{"formula": "monoclinic hafnium(IV) oxide", "sg": "P21/c", "case": "Li_Hf center, total spin moment of 0 μB in the -1 charge state and 1 μB in the -2 charge state, with a metastable structure in the -2 charge state", "xc": "DD-r2SCAN", "remark": "one charge is never the lowest (negative U); the carrier changes its orbital on the way; one vibration describes it poorly; the host also self-traps holes; from an extrapolated curve; such barriers missed their lab check, and real ones can be far lower", "Marcus capture barrier (hole capture at charge -2) [eV]": 0.13}
{"formula": "α-quartz silicon(IV) oxide", "sg": "P3221", "case": "Zn_Si center, spin-polarized, total moment 0 μB at charge state 0 and 1 μB at charge state -1", "xc": "DD-r2SCAN", "remark": "a lower electronic state was found; one vibration describes it poorly; such barriers missed their lab check, and real ones can be far lower", "Marcus capture barrier (electron capture at charge 0) [eV]": 0.25, "classical capture barrier from the configuration-coordinate curves (hole capture at charge -1) [eV]": 0.00, "Marcus capture barrier (hole capture at charge -1) [eV]": 0.06}